According to r2SCAN+rVV10, C10H10Br8N2Sn (P-1) has a ratio of bulk modulus to shear modulus of 2.17, a speed of sound (longitudinal) of 2.67 km s⁻¹, a shear wave velocity of 1.43 km s⁻¹, an average sound speed v_avg of 1.60 km s⁻¹, a Debye temp. of 189 K and a minimum phonon thermal conductivity of 0.49 W m-1 K-1. At the r²SCAN level, BaMg4Ag2 (R-3m) shows a shear modulus of elasticity of 15.6 GPa, a modulus of elasticity of 41.0 GPa, a lateral contraction ratio ν of 0.31, a density ρ of 4.09 g/cm3, a hydrostatic bulk modulus of 35.5 GPa and a universal anisotropic index of 1.6.